First-principles data

orthorhombic CaTiO3 (Pnma), (001) surface by the study of adsorption in HSE06+D4 (starting from r²SCAN's structures) -> adsorption energy E_ads of CO calculated using HSE06 with the D4 dispersion correction -0.36 eV
Ag2BeSnTe4 (silver beryllium tin telluride) (#121) by DFT (r2SCAN) -> ΔEf -0.21 eV per atom
USbSe4 (#12) by r²SCAN+rVV10 -> ΔEf -0.85 eV per atom
CaAcAl (P63/mmc) by DFT (r2SCAN) -> mean atomic volume 33.0 Å3/atom
Li-Pd compound Li3Pd5 (#65), (2 2 1) face, slab: large by the study of adsorption in BEEF-vdW (on RPBE's structures) -> BEEF-vdW ensemble standard deviation of the OH adsorption energy 0.28 eV
Ti3Ru4Si (P4/mmm) by DFT (r2SCAN) -> mean atomic volume 13.8 Å3/atom
cerium tetraboride (2 1 1) (#127) by DFT-PBEsol -> E_vac − EF 4.03 eV
Ca-Cu-Ag compound Ca3CuAg (#26), (0 1 1) face by r²SCAN+rVV10 -> surface energy σ 0.79 J m⁻²